First-principles data

Within r²SCAN, InAl$_{3}$Sb$_{2}$As$_{2}$ [Cm, #8] (-1.6% equibiaxial strain in (010)) is found to have a cell length a of 13.96 Å, a length of lattice vector b of 4.299 Å, a lattice parameter c of 7.247 Å, a mass per unit volume of 4.567 g/cm^3, a nearest-neighbor distance averaged over all atoms of 2.532 Å and a minimum distance from Sb to its nearest neighbors of 2.577 Å.
Within r²SCAN, LaSeF [P$\bar{6}$m2, #187] is found to have a cell length a of 4.199 Å, a lattice parameter c of 4.206 Å, a mass per unit volume of 6.125 g/cm^3, a nearest-neighbor distance averaged over all atoms of 2.686 Å and a mean interatomic distance between selenium and its 12 nearest neighbouring atoms of 3.209 Å.